YAlO3 in R32
functional: AM05
average electron effective mass: 0.40 m₀